DFT results

compound & space group & case & functional & remark & result \\
\hline
Si(100)-(2×1), with one H on each dimer atom & - & etch step (*Si)2(*SiH)SiH + Br(g) → (*Si)2(*SiH)Si• + HBr(g) (Br• taking H), 1.18 nm² cell & r2SCAN+rVV10 & without the halogen atom's spin-orbit coupling & change in zero-point energy from isolated reactants to isolated products -0.05 eV \\
Al-terminated NiAl(100) slab with Ir substituted at one Al site 5.7 Å below the surface & - & - & BEEF-vdW on rescaled rev-vdW-DF2 geometries & the same calculation in rev-vdW-DF2 missed its lab check on pure metals; the clean slab may be magnetic & substitution energy E$_{sub}$ (Ir on the Al site, elemental solid reference states) 1.42 eV \\
wurtzite gallium nitride & P6$_3$mc & substitutional Fe on the Ga site adjacent to Li in an interstitial position (Fe$_{\mathrm{Ga}}$–Li$_{\mathrm{i}}$), charge +1, spin 5/2, about Cs symmetry, nucleus: Fe with 4 N at 1.96 to 1.99 Å, part of the defect and with the most spin & DFT-HSE06 & transition-metal guests' couplings missed their lab check; the orbital term is left out, and may be large & ⁵⁷Fe hyperfine principal value of smallest magnitude -15.5 MHz; principal component of the ⁵⁷Fe hyperfine tensor (second largest in magnitude) -15.6 MHz; largest-magnitude principal component of A(⁵⁷Fe) -15.7 MHz; core contribution to A$_{iso}$(⁵⁷Fe) -27.4 MHz \\
(Li, Sc)-codoped ZnO in the rocksalt structure (8.33% and 8.33% of cation sites, respectively) & - & fully relaxed, single Zn$_{40}$Li$_4$Sc$_4$O$_{48}$ SQS & DFT (LDA) & not checked against measurements & a 4.218 Å \\
hafnium oxide & Pca2$_1$ & substitutional Y on the Hf site (YHf), charge +1, spin 1, about C1 symmetry, nucleus: O with 2 Hf at 2.11 to 2.14 Å, 1 O at 2.32 Å and 1 Y at 2.37 Å, 4.39 Å from the atom with the most spin & DFT-HSE06 & a lower, rearranged state exists; the defect's images may have set the spin's place; the electron may be partly the host's own & smallest-magnitude principal value of the ¹⁷O hyperfine tensor 18.3 MHz; oxygen-17 hyperfine interaction tensor eigenvalue with the middle absolute value 19.1 MHz; ¹⁷O principal hyperfine coupling constant (largest in magnitude) -118 MHz; core correction A$_{1c}$ to the ¹⁷O Fermi-contact hyperfine coupling 39.1 MHz \\
a Si vacancy near the interface of HfO2/SiO2 on Si(110) & - & 6.5 Å into the Si from interface 4, the lower (110) face of Si against SiO2, at a site bonded to 4 Si & TASK & one site in one model; a nearby site is lower; a lower state of another sort isn't counted; the same calculation in HSE06 missed its lab check & 0/-1 trap level above the silicon valence band edge 0.54 eV; -1/-2 trap level above the silicon valence band edge 0.83 eV \\
ordered Hf$_{0.5}$Zr$_{0.5}$O$_2$ & Pc & substitutional N on the O site adjacent to substitutional Sr on the Hf site (NO–SrHf), polar orthorhombic phase, Hf and Zr in alternate (001) planes, charge +2, spin 1/2, on the O site with 2 Hf and 1 Zr at a mean 2.11 Å, about C1 symmetry, nucleus: N with 2 O at 1.32 to 1.35 Å, 1 Zr at 2.23 Å, 1 Sr at 2.53 Å and 1 Hf at 2.65 Å, part of the defect and with the most spin & DFT-HSE06 & - & PAW-sphere p spin population of the atom 0.410 electrons \\
Ge–Si oxidation by HO$_2$⁻(aq) in SiGe modeled as the Ge(SiH$_3$)(OH)$_2$-SiH$_3$ cluster & - & explicit solvation by 2 extra waters, 1 molar etchant, oxidation in more than one elementary step & ωB97M-V/C-PCM//B3LYP-D4 & this method missed its lab check; ωB97M-V's barriers for Ge and SiGe are far above those from measured etch rates & effective activation Gibbs energy at 25 °C (maximum rise above the lowest preceding minimum, reactants and off-path minima included) 60.5 kJ/mol; log10 of the Eyring rate constant per bond (s⁻¹) at 25 °C and 1 M etchant 2.2 \\